Computed values

W-substituted NiAl(100) (Al-terminated, one Al → W, site depth 2.9 Å) / BEEF-vdW on rescaled rev-vdW-DF2 geometries (remark: the same calculation in rev-vdW-DF2 missed its lab check on pure metals) / E<sub>seg</sub> (vs. equivalent site 5.7 Å deep, negative when this site is preferred) -0.17 eV